{"formula": "YSc3", "sg": "P63/mmc, no. 194", "xc": "r²SCAN", "plasma energy ħω_p [eV]": 2.62, "root-mean-square Fermi velocity [×10⁵ m/s]": 2.93, "ρ0 × λ [×10⁻¹⁶ Ω m²]": 22.1, "smallest principal plasma frequency [eV]": 2.10, "max. plasma freq. [eV]": 3.43, "product of resistivity and electron mean free path along the most favourable axis [×10⁻¹⁶ Ω m²]": 13.3}
{"formula": "Y3Pd4Ge4", "sg": "Immm, no. 71", "xc": "r²SCAN", "plasma energy ħω_p [eV]": 4.02, "root-mean-square Fermi velocity [×10⁵ m/s]": 4.74, "ρ0 × λ [×10⁻¹⁶ Ω m²]": 15.2, "smallest principal plasma frequency [eV]": 3.77, "max. plasma freq. [eV]": 4.36, "product of resistivity and electron mean free path along the most favourable axis [×10⁻¹⁶ Ω m²]": 12.1}
{"formula": "Ba4YBi3O12", "sg": "Im-3m, no. 229", "xc": "r²SCAN", "plasma energy ħω_p [eV]": 1.78, "root-mean-square Fermi velocity [×10⁵ m/s]": 3.25, "ρ0 × λ [×10⁻¹⁶ Ω m²]": 53.5}
{"formula": "La3Pd4Ge2", "sg": "C2/m", "xc": "r²SCAN", "plasma energy ħω_p [eV]": 2.70, "root-mean-square Fermi velocity [×10⁵ m/s]": 3.11, "ρ0 × λ [×10⁻¹⁶ Ω m²]": 25.3, "smallest principal plasma frequency [eV]": 1.67, "max. plasma freq. [eV]": 3.12, "product of resistivity and electron mean free path along the most favourable axis [×10⁻¹⁶ Ω m²]": 19.6}
{"formula": "Zr12AgIn3", "sg": "P4/mmm", "xc": "r²SCAN", "plasma energy ħω_p [eV]": 3.06, "root-mean-square Fermi velocity [×10⁵ m/s]": 2.84, "ρ0 × λ [×10⁻¹⁶ Ω m²]": 16.4, "smallest principal plasma frequency [eV]": 2.99, "max. plasma freq. [eV]": 3.09, "product of resistivity and electron mean free path along the most favourable axis [×10⁻¹⁶ Ω m²]": 15.7}
{"formula": "MoNi2Pd6", "sg": "C2/m, no. 12", "xc": "r²SCAN", "plasma energy ħω_p [eV]": 3.74, "root-mean-square Fermi velocity [×10⁵ m/s]": 2.68, "ρ0 × λ [×10⁻¹⁶ Ω m²]": 10.6, "smallest principal plasma frequency [eV]": 2.45, "max. plasma freq. [eV]": 5.32, "product of resistivity and electron mean free path along the most favourable axis [×10⁻¹⁶ Ω m²]": 5.31}
{"formula": "Y2CuIn3", "sg": "P3m1, no. 156", "xc": "r²SCAN", "plasma energy ħω_p [eV]": 2.09, "root-mean-square Fermi velocity [×10⁵ m/s]": 5.16, "ρ0 × λ [×10⁻¹⁶ Ω m²]": 60.4, "smallest principal plasma frequency [eV]": 1.40, "max. plasma freq. [eV]": 2.37, "product of resistivity and electron mean free path along the most favourable axis [×10⁻¹⁶ Ω m²]": 48.3}
{"formula": "LaNiCuAl", "sg": "R3m, no. 160", "xc": "r²SCAN", "plasma energy ħω_p [eV]": 4.64, "root-mean-square Fermi velocity [×10⁵ m/s]": 5.01, "ρ0 × λ [×10⁻¹⁶ Ω m²]": 12.6, "smallest principal plasma frequency [eV]": 3.16, "max. plasma freq. [eV]": 5.22, "product of resistivity and electron mean free path along the most favourable axis [×10⁻¹⁶ Ω m²]": 10.3}
{"formula": "LaMnSe3", "sg": "Pnma, no. 62", "xc": "r²SCAN", "plasma energy ħω_p [eV]": 1.31, "root-mean-square Fermi velocity [×10⁵ m/s]": 2.18, "ρ0 × λ [×10⁻¹⁶ Ω m²]": 70.7, "smallest principal plasma frequency [eV]": 1.01, "max. plasma freq. [eV]": 1.51, "product of resistivity and electron mean free path along the most favourable axis [×10⁻¹⁶ Ω m²]": 55.3}
{"formula": "ordered Zr0.5Ti0.5Sb0.5P0.5", "sg": "P63mc, no. 186", "xc": "r²SCAN", "plasma energy ħω_p [eV]": 2.30, "root-mean-square Fermi velocity [×10⁵ m/s]": 3.74, "ρ0 × λ [×10⁻¹⁶ Ω m²]": 37.8, "smallest principal plasma frequency [eV]": 2.18, "max. plasma freq. [eV]": 2.36, "product of resistivity and electron mean free path along the most favourable axis [×10⁻¹⁶ Ω m²]": 34.7}
{"formula": "Mg3InTe4", "sg": "I-42m, no. 121", "xc": "r2SCAN+rVV10", "plasma energy ħω_p [eV]": 1.81, "root-mean-square Fermi velocity [×10⁵ m/s]": 3.19, "ρ0 × λ [×10⁻¹⁶ Ω m²]": 49.6, "smallest principal plasma frequency [eV]": 0.59, "max. plasma freq. [eV]": 2.17, "product of resistivity and electron mean free path along the most favourable axis [×10⁻¹⁶ Ω m²]": 34.9}
{"formula": "NbAlB4", "sg": "P6/mmm, no. 191", "xc": "r²SCAN", "plasma energy ħω_p [eV]": 4.72, "root-mean-square Fermi velocity [×10⁵ m/s]": 8.14, "ρ0 × λ [×10⁻¹⁶ Ω m²]": 18.5, "smallest principal plasma frequency [eV]": 4.05, "max. plasma freq. [eV]": 5.03, "product of resistivity and electron mean free path along the most favourable axis [×10⁻¹⁶ Ω m²]": 16.4}
{"formula": "SrGaSn", "sg": "P-6m2, no. 187", "xc": "r²SCAN", "plasma energy ħω_p [eV]": 4.53, "root-mean-square Fermi velocity [×10⁵ m/s]": 7.88, "ρ0 × λ [×10⁻¹⁶ Ω m²]": 19.7, "smallest principal plasma frequency [eV]": 3.10, "max. plasma freq. [eV]": 5.10, "product of resistivity and electron mean free path along the most favourable axis [×10⁻¹⁶ Ω m²]": 16.1}
{"formula": "ScAg6Al6", "sg": "Immm, no. 71", "xc": "r²SCAN", "plasma energy ħω_p [eV]": 3.92, "root-mean-square Fermi velocity [×10⁵ m/s]": 6.09, "ρ0 × λ [×10⁻¹⁶ Ω m²]": 21.1, "smallest principal plasma frequency [eV]": 3.50, "max. plasma freq. [eV]": 4.28, "product of resistivity and electron mean free path along the most favourable axis [×10⁻¹⁶ Ω m²]": 17.7}
{"formula": "ordered NiGa0.8Al0.2", "sg": "P4/mmm, no. 123", "xc": "r²SCAN", "plasma energy ħω_p [eV]": 6.95, "root-mean-square Fermi velocity [×10⁵ m/s]": 7.40, "ρ0 × λ [×10⁻¹⁶ Ω m²]": 7.67, "smallest principal plasma frequency [eV]": 6.69, "max. plasma freq. [eV]": 7.07, "product of resistivity and electron mean free path along the most favourable axis [×10⁻¹⁶ Ω m²]": 7.41}
{"formula": "MgRh5In4", "sg": "P4/mmm, no. 123", "xc": "r²SCAN", "plasma energy ħω_p [eV]": 4.37, "root-mean-square Fermi velocity [×10⁵ m/s]": 7.41, "ρ0 × λ [×10⁻¹⁶ Ω m²]": 22.1, "smallest principal plasma frequency [eV]": 3.84, "max. plasma freq. [eV]": 4.61, "product of resistivity and electron mean free path along the most favourable axis [×10⁻¹⁶ Ω m²]": 19.8}